Simulation summary

Nb-Rh-Al compound NbRh2Al5 (space group Cm) / PET-OMAD-S (machine-learned potential) (remark: without LO-TO splitting) / highest zone-center phonon: 396 cm⁻¹
Sr-Zn-Ga compound SrZn3Ga (space group I4mm) / PET-OMAD-S (machine-learned potential) (remark: without LO-TO splitting) / highest zone-center phonon: 187 cm⁻¹
LaTlTe2 (lanthanum thallium telluride) (space group R-3m) / optB88-vdW (remark: without LO-TO splitting) / highest zone-center phonon: 136 cm⁻¹
Co-Cu-Sn compound CoCuSn6 (space group R-3) / DFT (PBEsol) (remark: without LO-TO splitting) / highest zone-center phonon: 247 cm⁻¹
C12H6Se6 (space group C2/c), P = 8 GPa / PET-OMat-S+D3(BJ) (machine-learned potential) (remark: without LO-TO splitting) / highest zone-center phonon: 3207 cm⁻¹
cobalt(III) oxide (space group Ia-3) / r2SCAN meta-GGA (remark: without LO-TO splitting) / highest zone-center phonon: 725 cm⁻¹
SnGeSSe3 (space group P21/m) / MACE-MPA-0+D3(BJ) (machine-learned potential) (remark: without LO-TO splitting) / highest zone-center phonon: 298 cm⁻¹
Mg2AlVO6 (magnesium aluminum vanadium oxide) (space group R3) / DFT (PBEsol) (remark: without LO-TO splitting) / highest zone-center phonon: 744 cm⁻¹
Pt-Ni compound Pt3Ni5 (space group P4/mmm) / EAM (force field) (remark: without LO-TO splitting) / highest zone-center phonon: 281 cm⁻¹
Sc-Au-Al compound Sc2AuAl (space group P4/mmm) / HSE06 hybrid DFT (remark: without LO-TO splitting) / highest zone-center phonon: 271 cm⁻¹
Ta-Ni-Zn compound TaNi2Zn3 (space group P4/mmm) / DFT (PBEsol) (remark: without LO-TO splitting) / highest zone-center phonon: 251 cm⁻¹
C2H4Sb4 (space group Cc), P = 1.5 GPa / PET-MAD-S 1.6+D3(BJ) (machine-learned potential) (remark: without LO-TO splitting) / highest zone-center phonon: 3043 cm⁻¹